First-principles data

r²SCAN shifted to the HSE06 gap gives Sr2NdCu2NbO8 (I4/mcm) (remark: 4f levels left out) an onset of direct absorption at 1 per μm of 3.17 eV, a calculated onset above band gap of 0.57 eV, an onset of direct absorption at 10 per μm of 3.30 eV, a direct absorption at 589 nm of 0.00 per μm and an efficiency of an ideal solar cell 0.5 μm thick by direct absorption of 2.3 %.
r²SCAN shifted to the HSE06 gap gives Sr3OS2 (P-3m1) an onset of direct absorption at 1 per μm of 3.96 eV, a calculated onset above band gap of 0.49 eV, an onset of direct absorption at 10 per μm of 4.21 eV, a direct absorption at 589 nm of 0.00 per μm and an efficiency of an ideal solar cell 0.5 μm thick by direct absorption of 0.0 %.
r²SCAN+U shifted to the HSE06 gap predicts that FrMgCoF₆ (Imma) has an onset of direct absorption at 1 per μm of 4.18 eV, a calculated onset above band gap of 0.03 eV, an onset of direct absorption at 10 per μm of 4.49 eV, a direct absorption at 589 nm of 0.00 per μm and an efficiency of an ideal solar cell 0.5 μm thick by direct absorption of 0.0 %.
r²SCAN shifted to the HSE06 gap gives LiBaNb₂O₆F (I-4m2) an onset of direct absorption at 1 per μm of 4.13 eV, a calculated onset above band gap of 0.80 eV, an onset of direct absorption at 10 per μm of 4.34 eV, a direct absorption at 589 nm of 0.00 per μm and an efficiency of an ideal solar cell 0.5 μm thick by direct absorption of 0.0 %.